First-principles data

With LDA, we obtain for LiCa2Mg3Au6 in Cmmm a density of states within about 0.4 eV of the Fermi level of 0.345 states/eV per atom.
With TASK, we obtain for Ti2CuPd5 in I4/mmm, tetragonal a net magnetic moment of 0.16 μB per atom.
Calculations on Mg2Ga2S5 in P-3m1, trigonal with r²SCAN+D3(BJ) yield a volume of 19.8 Å³ per atom.
With LDA, we obtain for Sc2PdAl6 in P-3m1, trigonal (lattice parameters set to Y2PdAl6 values) a density of states within about 0.2 eV of the Fermi level of 0.523 states/eV per atom.
With r²SCAN+D3(BJ)-ATM, we obtain for Cu2In in R3m (on the lattice of Ag2In) a density of states within about 0.2 eV of the Fermi level of 0.357 states/eV per atom, a Drude plasma energy (mean over directions) of 7.790 eV, a Drude plasma energy (in the basal plane) of 7.911 eV, a Drude plasma energy (along c) of 7.544 eV, a resistivity times mean free path, ρλ (mean over directions) of 9.480 10⁻¹⁶ Ω m² and a resistivity times mean free path, ρλ (in the basal plane) of 9.135 10⁻¹⁶ Ω m².
Calculations on L10 IrMn in P4/mmm, tetragonal (ε_[001] = +1.5%, uniaxial) with HSE yield a density of states within about 0.4 eV of the Fermi level of 0.764 states/eV per atom, a highest zone-centre vibration of the computed cell of 244.2 cm⁻¹, a largest spin moment on one atom of 4.209 μB, an energy relative to the unstrained cell of 1.247 meV/atom and a uniaxial stress, positive in tension of 1.845 GPa.
With PET-OMat-S (machine-learned potential), we obtain for HfTa2N in P4/nmm, tetragonal an elastic constant C44 of 89.55 GPa, a Poisson's ratio (Hill average) of 0.321, a longitudinal speed of sound in a polycrystal of 4.564 km/s, a transverse speed of sound in a polycrystal of 2.342 km/s and an elastic Debye temperature of 315.2 K.
Calculations on TlCl in Cmcm with HSE06+BSE yield a refractive index at 589 nm with excitons of 2.625. When TlCl (Pm-3m) is measured, the refractive index is 2.247 (at 589 nm, 298 K).
With r²SCAN, we obtain for BaSr2CaSe4 in Cmmm, orthorhombic (remark: doubtful) a mean electron effective mass of 0.41 electron masses.
With HSE, we obtain for In4Se5S in Pm, monoclinic a density of 5.302 g/cm³, a mean distance to the nearest neighbour of 2.606 Å, a lattice constant a of 6.829 Å, a lattice constant b of 3.989 Å, a lattice constant c of 10.42 Å and a β of the conventional cell of 102.2 °.
With r²SCAN, we obtain for Pt2IrSi3 in P4/mmm, tetragonal (remark: without LO-TO splitting) a highest zone-center phonon frequency of 317 cm⁻¹.
Calculations on Mn2CdZnO4 in I-42m, tetragonal with LDA (remark: not the ground state; doubtful: it includes the strain energy of another functional's geometry) yield a formation energy of -1.29 eV per atom.